formula  space group  functional  remark  result
TlV(SO₄)₂  C2/m  r2SCAN+U  the magnetic order is undecided  largest site-resolved magnetic moment 1.57 Bohr magnetons; magnetisation μ_0M 0.00 T; lowest energy among non-FM spin configurations, referenced to FM 0.0 meV per magnetic atom
Mn2MoCl7  P1  DFT-HSE06  -  HSE06 band gap 3.24 eV